Simulation summary

Ge1 Hf1 (space group No. 194) | WC (remark: doubtful: it includes the strain energy of another functional's geometry) | ΔHf: -0.53 eV atom⁻¹
Mo1 Re1 S2 Se1 Te1 (space group No. 6), m/n superlattice, m = 2, n = 2 | rev-vdW-DF2 | ΔHf: -0.44 eV atom⁻¹
HfZnCd (space group Pma2), 2 + 2 superlattice | DFT (PBEsol) | ΔHf: -0.04 eV atom⁻¹
Al1 As1 Ga1 N1 (space group No. 25) | SCAN | electronic density of states near the Fermi level (within about 0.4 eV): 0.128 states/eV per atom
Mo1 S2, isolated sheet, 2L, θ = 180°, S atop S | HSE06 hybrid DFT | E_vac − E_CBM: 3.95 eV
hexagonal delafossite CuScO2 | DFT-LDA | electron band mass: 1.03 m_e
Bi1 Sc1 Se2 Te1, isolated sheet | HSE06 hybrid DFT | theoretical smallest valence-to-conduction band gap at the same k-point: 2.273 eV
Sb2 Se1 Te2, isolated sheet, parallel-stacked bilayer, Se on top of Sb | PBE+D3(BJ) | theoretical smallest valence-to-conduction band gap at the same k-point: 0.460 eV
Pb1 Si1 Ti2 (space group No. 47) | DFT (PBE) (remark: doubtful: the cell's symmetry or starting geometry may have kept it from a lower structure) | volume: 18.3 Å3/atom
NiCuAl2 (space group P4/mmm) | PW91 (remark: doubtful: it includes the strain energy of another functional's geometry) | ΔHf: -0.44 eV atom⁻¹
B2 Cd1 Li1 (space group No. 164), m/n superlattice, m = 2, n = 2 | DFT (PBEsol) (remark: doubtful) | cell parameter a: 4.153 Å | avg. distance from Li to its 3 NNs: 2.400 Å
TiTaC (space group Cmmm) | PET-OMat-S (machine-learned potential) | ΔHf: -0.62 eV atom⁻¹